cubic Cu$_{2}$TlRbH$_{4}$ (F-43m) | PET-OMat-S (machine-learned potential) | bulk modulus 55 GPa
CuPt3Au3In3 (P3m1) | PET-OMat-S (machine-learned potential) | bulk modulus 114 GPa
trigonal SnPdZr$_{6}$ (P3) | PET-OMAD-S (machine-learned potential) | bulk modulus 105 GPa
rhombohedral Be$_{2}$Cd$_{3}$Te$_{5}$ (R3m) | SevenNet-l3i5 (machine-learned potential) | bulk modulus 39 GPa
tetragonal Zn$_{2}$Pt$_{5}$Nb (I4/mmm) | PET-OMAD-S (machine-learned potential) | bulk modulus 212 GPa
cubic SnZr$_{5}$N$_{8}$ (F-43m) | GGA-PBEsol | bulk modulus 209 GPa
tetragonal AgMnSc$_{2}$C (P4/mmm) | GGA-PBEsol (remark: not the ground state) | bulk modulus 102 GPa
tetragonal Al$_{2}$Au$_{2}$Y (I4/mmm) | PET-MAD-S 1.6 (machine-learned potential) | bulk modulus 107 GPa